When an O atom (bonded to 1 In and 3 Zn; 3.40 Å from the defect) at interstitial H (charge +1; as a hydroxyl; nearest metals Zn at 2.4 Å, Ga at 2.5 Å, Zn at 2.7 Å, Zn at 2.7 Å and Zn at 2.7 Å) in amorphous In-Ga-Zn oxide (In:Ga:Zn = 1:1:4) is calculated with r2SCAN (remark: not checked against measurements; a learned potential made the glass; includes a lasting rearrangement of the glass; without the cell's charged background, about 0.2 eV higher per unit of positive charge; with the core hole its sign may differ), the O 1s binding energy shift without final-state effects, relative to the O average in the defect-free film is -0.05 eV and the initial-state chemical shift of the O 1s XPS binding energy from the same atom's defect-free value is 0.17 eV.
We ran B2GP-PLYP-D3(BJ)//ωB97X-D3(BJ) on the gas-phase ion-pair formation e⁻ + SiBr(NMe2)3 → SiBr(NMe2)2⁺ + NMe2⁻ + e⁻ (remark: not checked against measurements) and found that its thermochemical threshold at 0 K is 9.39 eV.
When the reaction of adsorbed Al(CH3)2 with adsorbed TiF4 to give adsorbed Al(CH3)2F and adsorbed TiF3 on Al-terminated γ-TiAl(110) is calculated with rev-vdW-DF2 (remark: this method puts whole depositions too far uphill), the reaction energy relative to isolated adsorbed species, without coadsorbate interactions is 0.28 eV.
We ran r²SCAN+rVV10 on one Ar atom in vitreous Al2SiO5 (passing through a ring of 4 Al, 2 Si and 6 O at one periodic cell's bottleneck, centred 1.96 Å from the nearest atom of the undisturbed structure, closest contact 2.55 Å between Ar of the gas and O of the glass) (remark: a learned potential made the glass; bonds of the glass change) and found that its length of the diffusive jump over the energy barrier is 4.2 Å, its largest net host-atom displacement for the hop across the barrier is 0.4 Å, its migration energy Em for that individual jump from its shallower side, computed with coarser settings is 1.93 eV and its single-hop migration barrier from the deeper site (coarser settings) is 2.25 eV.
When gaseous Ru(EtCp)Et (name: ethyl(ethylcyclopentadienyl)ruthenium) is calculated with B2GP-PLYP-D3(BJ)//ωB97X-D3(BJ) (remark: not checked against measurements), the vertical ionisation energy (VIE) is 6.78 eV, the AIE is 6.41 eV, the electron affinity (vertical) is 0.23 eV, the AEA is 0.44 eV and the vertical detachment energy (VDE) of the anion is 0.65 eV.
We ran r²SCAN on HSE06 geometries on interstitial H next to interstitial H in h-BN [P63/mmc] (at the measured lattice, charge -1, spin 1/2, about C2h symmetry, nucleus: N with 3 B at 1.44 to 1.45 Å, 3.49 Å from the atom with the most spin, mean of 2 alike) (remark: this charge is never the stable one; in a test radical the isotropic part was over 25% off the all-electron value) and found that its isotropic ¹⁴N hfcc is 0.15 MHz and its b(¹⁴N) in A∥ = a + 2b is 0.25 MHz.
We ran transition-state theory on ωB97M-V//r²SCAN+rVV10 on the reaction O-[C3H9Si]* + GaMe3 → O-GaMe2* + [C3H9Si]Me (GaMe3 = trimethylgallium) at a full inhibitor layer of (dimethylamino)trimethylsilane (bound by SiMe3(NMe2) + H* → SiC3H9* + C2H7N; 2.7 per nm²), less one molecule per cell, on amorphous Al2O3 with 7.2 OH/nm² (surface cell area 1.11 nm², p = 10 Pa) (remark: not checked against measurements; an unconfirmed saddle; one patch of a glass that a learned potential made; the slab has a lower form; with estimated vibrations) and found that its log10 k_fwd (k_fwd in s⁻¹, adsorbed reactant) at 250 °C is -9.5.
We ran transition-state theory on rev-vdW-DF2//r²SCAN+rVV10 on tetrakis(ethylmethylamido)hafnium adsorbed on a full inhibitor layer of ethanol (bound by EtOH → C2H5O* + ½ H2; 4.7 per nm²), less one molecule per cell, on bare Cu(111) (1.48 nm² cell) (remark: not checked against measurements; with estimated vibrations) and found that its base-10 logarithm of the rate constant for desorption of the intact molecule in s⁻¹ at 150 °C is 12.0.
We ran HISS on a rhodium substitutional on hafnium (Rh_Hf) in monoclinic HfO2 [P21/c] (net magnetization 0 μB (q = -3), 1 μB (q = -4), metastable geometry for q = -3) (remark: a lower electronic state was found; one charge is never the lowest (negative U); such values missed their lab check) and found that its relaxation energy in charge state -3, from the equilibrium geometry of charge state -4 is 1.46 eV, its Huang–Rhys S of the final charge state -3 after a vertical transition at the geometry of charge state -4 is 41, its effective phonon frequency ħΩ for charge state -3 in the -3/-4 configuration coordinate diagram is 31 meV, its relaxation energy in charge state -4, from the equilibrium geometry of charge state -3 is 1.60 eV, its Huang–Rhys S of the final charge state -4 after a vertical transition at the geometry of charge state -3 is 52 and its effective phonon frequency ħΩ for charge state -4 in the -3/-4 configuration coordinate diagram is 27 meV.
We ran scalar-relativistic r²SCAN on an isolated pair of neutral Mn and Tc atoms (lowest electronic state found, relative to the separate atoms) (remark: not checked against measurements) and found that its potential energy of interaction with the atoms 0.6 Å apart is 974.6 eV, its potential energy of interaction with the atoms 0.7 Å apart is 528.2 eV and its potential energy of interaction with the atoms 0.8 Å apart is 291.8 eV.
When the thermal ALD process for Mo3Si with Mo(C6H6)2 as the first precursor and SiH3CH3 as the second reactant on Si-terminated Mo3Si(110) (doses: 10 Pa for 2 s then 100 Pa for 10 s, with 5 s purges) is calculated with a mean-field microkinetic model on rev-vdW-DF2 (worse than guessing on published processes) (remark: this model missed its lab check; the model has no sink for the precursor's carbon, so any that stays limits growth; no growth of Mo3Si, with solid SiC favoured; that may be false, as this functional puts deposition too far uphill), the net growth per cycle of molybdenum at a deposition temperature of 300 °C is 0.00 atoms/nm², the net growth per cycle of silicon at a deposition temperature of 300 °C is 0.00 atoms/nm², the net growth per cycle of molybdenum at a deposition temperature of 400 °C is 0.00 atoms/nm² and the net growth per cycle of silicon at a deposition temperature of 400 °C is 0.00 atoms/nm².
We ran r²SCAN on PBEsol geometries on randomly placed Al atoms on Ni sites in Ni2Al3 [P-3m1] (3.0 per 100 lattice sites, or 8% of the Ni sites) and found that its DOS at EF is 0.23 states/(eV atom).
When N-doped amorphous In-Zn-O (one N_O, In:Zn = 1:1) (O site with initial bond lengths O–Zn = 1.93, 1.95, 2.18 Å and O–In = 2.05 Å) is calculated with r2SCAN (remark: a learned potential made the glass; not checked against measurements, and a related check on crystals missed; one site in one model; in a larger cell the conduction band may take its electrons), the (+/-) thermodynamic transition level above the valence band edge is 0.59 eV.
We ran r2SCAN on LuNiAl4 [Cmcm] (r2SCAN structure, axes a < c < b) and found that its a-axis ρ₀λ figure of merit in the constant-mean-free-path approximation is 11.7 ×10⁻¹⁶ Ω m², its ρ₀λ product along b (constant mean free path approximation) is 36.9 ×10⁻¹⁶ Ω m², its c-axis ρ₀λ figure of merit in the constant-mean-free-path approximation is 14.2 ×10⁻¹⁶ Ω m² and its resistivity × mean free path (constant MFP, based on direction-averaged conductivity) is 16.4 ×10⁻¹⁶ Ω m².
We ran LDA on ferroelectric orthorhombic (Pca2_1) Hf0.5Zr0.5O2 with 1.56% uncompensated oxygen vacancies (per O site) (film orientation (001), 0% biaxial strain, Hf16Zr16O63 simulation cell, one quasi-random structure) (remark: not checked against measurements) and found that its calculated electronic band gap (counting any defect levels) is 1.40 eV.
We ran r²SCAN+rVV10 on monoclinic (P21/c) Hf0.5Zr0.5O2 with Ge on 6.25% of the cation sites and uncompensated vacancies on 1.56% of the O sites (stress-free, one quasi-random Hf15Zr15Ge2O63 cell) and found that its effective CN of O is 3.3 and its average first-shell bond length of O is 2.117 Å.
When an N atom (in a molecule with no bond to the surface; bonded to 2 C and Si; accepting an H bond from O) of intact adsorbed SiMe2(NMe2)2 on α-cristobalite SiO2 (101) with silanol number αOH = 4.9 nm⁻² (single silanols) (areal coverage of 0.61 per square nanometer) is calculated with r²SCAN on r²SCAN+rVV10 geometries, the ground-state QTAIM charge of N is -1.47 e, the Q_Bader of N (final state, incl. core-hole charge) is -1.31 e and the extra electrons in the adsorbate's Bader volumes with the core hole relative to the ground state (overestimate of charge transfer) is 0.13.
We ran HSE06 on substitutional yttrium (Y_Si) in Si-I (M_tot = 0 μ_B at q = +1, M_tot = 1 μ_B at q = 0) (remark: such values missed their lab check) and found that its PL FWHM (0 K, electron capture, initial charge +1) is 0.03 eV.
When a phosphorus substitutional on silicon (P_Si) in 4H-SiC (+1 charged defect on a quasi-cubic Si site of the 4H lattice) is calculated with r2SCAN, the P–C interatomic distance (4 closest C neighbours) is 1.82 Å and the radial force constant kr between P and each of its 4 nearest C neighbours is 10.1 eV/Å².
We ran HSE06 on r²SCAN geometries on a Ga atom (bonded to 5 O at 1.79 to 2.22 Å) in amorphous gallium-zinc oxide (5:1 Ga:Zn) (quenched sample no. 1, free of defects) (remark: such values missed their lab check; a learned potential made the glass; the sign means little, as η is near 1) and found that its C_Q(⁷¹Ga) is 25.1 MHz.
When O on P's site in zinc-blende GaP [F-43m] (charge 0, spin 1/2, about C3v symmetry, nucleus: P with 4 Ga at 2.36 Å, 5.95 Å from the atom with the most spin, mean of 3 alike) is calculated with HSE06 (remark: the isotropic part lacks core polarization), the ³¹P principal hyperfine coupling constant (smallest in magnitude) is 46.4 MHz, the ³¹P hyperfine parameter Ayy (principal value of intermediate magnitude) is 47.3 MHz and the ³¹P A-tensor principal component of greatest magnitude is 61.8 MHz.
We ran ωB97M-V with measured sublimation enthalpies on the reaction 5 Al(C2H5)3(g) + TaCl5(g) → Ta(s) + 5 Al(C2H5)2Cl(g) + 5/2 C2H4(g) + 5/2 C2H6(g) (remark: this method missed its lab check) and found that its enthalpy of reaction at 298 K is -2.55 eV.
We ran rev-vdW-DF2//PBE0-D3(BJ) on the gas-phase reaction CH2CHCHCHCCH → CH2CHCCCCH + H2 (remark: not checked against measurements) and found that its 298 K enthalpy of reaction is 157.3 kJ/mol.
When HCl(ads) + O(ads) → OH(ads) + Cl(ads) on Ni/Si-terminated NiSi(111) is calculated with harmonic transition-state theory on r²SCAN+rVV10//rev-vdW-DF2 (remark: the same calculation in rev-vdW-DF2 missed its lab check on barriers), the lg(kf/s⁻¹) at 200 °C, site-normalised, unit coverages is 11.6, the lg(kf/s⁻¹) at 300 °C, site-normalised, unit coverages is 11.5, the lg(kf/s⁻¹) at 400 °C, site-normalised, unit coverages is 11.5 and the log10 of the site-normalized backward rate constant in s⁻¹ at unit coverages, 300 °C is -1.2.